Simulation summary

With r2SCAN+rVV10, we obtain for SiPh(OMe)3 adsorbed on amorphous Si2N2O with 1.7 NH2, 3.4 OH and 3.4 NH per nm² (non-dissociative adsorption, θ = 0.85 nm⁻²) (remark: one small patch, and a learned potential made the glass; the surface is metastable, as it has a lower form) a net Bader charge on the adsorbate of 0.02 e and a vacuum level shift on adsorption of -0.53 eV.